Calculated properties

- Ag2LaYS4 in I-4m2: DFT (PBEsol) volume 22.1 Å³/atom
- Hg6S5Se in P31m: PET-OMat-S (machine-learned potential) (remark: without LO-TO splitting) maximum zone-center phonon frequency (no LO-TO splitting) 258 cm⁻¹
- ordered GaP0.375Sb0.625 in P3m1: DFT (PBEsol) volume 25.2 Å³/atom
- C10H6Tl2F4N4 in C2/m, at 3 GPa: r2SCAN+D3(BJ) wavenumber of the lowest-lying optical phonon at the Brillouin zone centre (negative if imaginary) 15.80 cm⁻¹
- CsKTeSe in P3m1: vdW-DF-cx volume 42.9 Å³/atom
- MnPd3PtNi3 in P-4m2: PBEsol+DMFT largest screened d-shell local moment in the paramagnetic phase 3.843 μ_B, maximum equal-time d-shell moment 3.958 μ_B
- Sn2TiS3Te3 in P3m1, on the lattice of Sn2ZrS3Te3: mBEEF (remark: doubtful: the average over energy may be far from the value at the Fermi level itself, and can even change the other way) average DOS within approximately ±0.2 eV of the Fermi level 0.253 states/eV per atom
- RhNi5Cu4 in P4/mmm: SOGGA volume 11.0 Å³/atom